We ran r2SCAN+rVV10 on the 121Sb Mössbauer effect in Ag2SnSbS4 (Pmn2_1) and found that its isomer shift against InSb (Sb) is -5.33 mm/s, its quadrupole coupling (Sb) is -3.62 mm/s, its field gradient Vzz (Sb) is 8.25 ×10²¹ V/m² and its field gradient's asymmetry (Sb) is 0.75.
We ran r2SCAN on Ti6Fe5Ir (Immm) and found that its states at the Fermi level per eV per atom of its element (Ti 3d) is 0.25, its states at the Fermi level per eV per atom of its element (Fe 3d) is 0.55 and its states at the Fermi level per eV per atom of its element (Ir 5d) is 0.14.
When LaPdAuAl2 (P4/nmm) is calculated with r2SCAN, the electrons per atom (filled shells, Au 5d) is 9.5, the band centre from the Fermi level (filled shells, Au 5d) is -5.51 eV, the electrons per atom (filled shells, Al 3p) is 2.2 and the band centre from the Fermi level (filled shells, Al 3p) is -2.83 eV.
When Ni3Pt2 (Pm) is calculated with r2SCAN, the shear modulus is 90.2 GPa, the Young's modulus is 237 GPa, the Poisson ratio is 0.32, the density is 14.7 g/cm³, the hydrostatic bulk modulus is 215 GPa and the universal anisotropy index is 0.78.
When K2BaSnSb2 (Pmc2_1) is calculated with r2SCAN+rVV10, the field gradient Vzz (Ba) is 12.9 ×10²¹ V/m², the field gradient's asymmetry (Ba) is 0.27, the quadrupole coupling size (Ba) is 73.4 MHz, the highest NQR line (Ba) is 37.1 MHz, the field gradient Vzz (Sn) is -13.7 ×10²¹ V/m² and the field gradient's asymmetry (Sn) is 0.26.
We ran r2SCAN on ZnZrNb2O8 (P2) and found that its hole mass (along b) is 2.4 m_e, its hole mass (at 5° from [101]) is 2.7 m_e and its hole mass (at 8° from [10−1]) is 13 m_e.
When Y5Sn3S (P6_3/mcm) is calculated with r2SCAN, the absorption of a small sphere in water (400 to 700 nm) is 15 μm²/μm³ and the absorption of a small sphere in water (700 to 1350 nm) is 6.1 μm²/μm³.
We ran r2SCAN on BaIrZn2Ga (P4/mmm) and found that its permittivity at 633 nm (ε1) is 13 and its permittivity at 633 nm (ε2) is 7.6.
We ran HSE06 on Er(ClO4)3·H2O (P-1) (remark: 4f levels left out) and found that its calculated band gap is 7.67 eV.
When the 119Sn Mössbauer effect in LaNiSn (C2/m) is calculated with r2SCAN, the isomer shift against CaSnO3 or SnO2 (Sn) is 1.79 mm/s, the quadrupole splitting (Sn) is -1.14 mm/s, the field gradient Vzz (Sn) is 13.3 ×10²¹ V/m² and the field gradient's asymmetry (Sn) is 0.43.
When BaCe2CoN4 (Cmcm) is calculated with r2SCAN, the energy of formation is -1.18 eV/atom.
We ran r2SCAN on V4Mn3Ir (Pmmm) and found that its log moment slope with log volume is 1.58 and its hydrostatic bulk modulus is 124 GPa.
We ran r2SCAN on Nb12Pd3In (Pmmm) and found that its states at the Fermi level per eV per atom of its element (Nb 4d) is 1.39, its states at the Fermi level per eV per atom of its element (Pd 4d) is 0.52, its states at the Fermi level per eV per atom of its element (In 5s) is 0.025 and its states at the Fermi level per eV per atom of its element (In 5p) is 0.24.
When Cs3CeSc2S6 (C2/m) is calculated with r2SCAN+rVV10, the mean Bader basin volume (Cs) is 34.1 Å³, the mean Bader basin volume (Ce) is 20.2 Å³, the mean Bader basin volume (Sc) is 10.6 Å³ and the mean Bader basin volume (S) is 31.0 Å³.
We ran r2SCAN on Mg6PdSn2 (P-62m) and found that its bulk modulus is 52 GPa.
When Ba2RhPtZn6 (Fm-3m) is calculated with r2SCAN, the volume is 23.2 Å³/atom.
We ran r2SCAN on Ca5Sn3O (I4/mcm) (remark: metallic, and in good metals electrons carry most of the heat) and found that its bulk over shear modulus is 1.55, its longitudinal sound speed is 4.29 km/s, its transverse sound speed is 2.53 km/s, its mean sound speed is 2.80 km/s, its Debye temperature is 274 K and its minimum lattice thermal conductivity is 0.56 W/(m K).
When Rb4CrSe4 (P4_2/nmc) is calculated with r2SCAN+rVV10, the energy above hull is 3 meV/atom, the cohesive energy is 3.15 eV/atom and the density is 3.71 g/cm³.
When SrMgZrPt2 (I-4m2) is calculated with r2SCAN, the interband ε2 (0.5 eV) is 57, the interband ε2 (0.75 eV) is 34, the interband ε2 (1 eV) is 25, the interband ε2 (1.25 eV) is 15, the interband ε2 (1.5 eV) is 14 and the interband ε2 (2 eV) is 14.
We ran HSE06 on K2PaS3 (C2/m) and found that its calculated least direct gap is 2.38 eV.
We ran r2SCAN+U on terbium ferroborate (R32) and found that its mean electron mass is 29.00 m_e.
When TlUH2F8 (P-1) is calculated with r2SCAN+rVV10, the magnetisation is 0.066 T.
When Hf2Pt (Fd-3m) is calculated with r2SCAN, the cohesive energy with spin-orbit coupling is 6.59 eV/atom.
When Li2Ti2Ni2GaAl (P-4m2) is calculated with r2SCAN, the nearest neighbours (Li–Ga) is 2.53 Å, the nearest neighbours (Li–Ti) is 2.53 Å, the nearest neighbours (Ni–Al) is 2.54 Å and the nearest neighbours (Ti–Ni) is 2.54 Å.
When La2H5 (I4_1/amd) is calculated with r2SCAN (remark: metallic, and in good metals electrons carry most of the heat), the bulk over shear modulus is 1.73, the longitudinal sound speed is 4.93 km/s, the transverse sound speed is 2.82 km/s, the mean sound speed is 3.13 km/s, the Debye temperature is 400 K and the minimum lattice thermal conductivity is 1.1 W/(m K).
We ran r2SCAN on MgNbRuIr (F-43m) and found that its volume is 15.2 Å³/atom.
We ran r2SCAN on Mg2Pt4AlSi3 (P-4m2) and found that its mean Bader basin volume (Mg) is 6.4 Å³, its mean Bader basin volume (Pt) is 26.6 Å³, its mean Bader basin volume (Al) is 5.4 Å³ and its mean Bader basin volume (Si) is 13.2 Å³.
We ran r2SCAN on K3BiF8 (C2/c) and found that its electrons per atom (filled shells, F 2p) is 5.6 and its band centre from the valence band top (filled shells, F 2p) is -1.32 eV.
When BaCa2Zn2 (Cmmm) is calculated with r2SCAN, the mean Bader charge (Ba) is 0.72 e, the mean Bader charge (Ca) is 0.96 e and the mean Bader charge (Zn) is -1.31 e.
We ran r2SCAN on La9Co2In3 (P-3m1) and found that its shear modulus is 21.4 GPa, its Young's modulus is 54.0 GPa, its Poisson ratio is 0.26, its density is 6.50 g/cm³, its hydrostatic bulk modulus is 38.1 GPa and its universal anisotropy index is 0.43.
When Zr4Ni3Ir (Pmm2) is calculated with r2SCAN, the electrons per atom (filled shells, Zr 4d) is 3.1, the band centre from the Fermi level (filled shells, Zr 4d) is -2.32 eV, the electrons per atom (filled shells, Ni 3d) is 8.8, the band centre from the Fermi level (filled shells, Ni 3d) is -2.22 eV, the electrons per atom (filled shells, Ir 5d) is 8.0 and the band centre from the Fermi level (filled shells, Ir 5d) is -3.29 eV.
We ran r2SCAN on La8Ir2In (C2/m) and found that its states at Fermi level with spin-orbit coupling is 0.97 per eV per atom.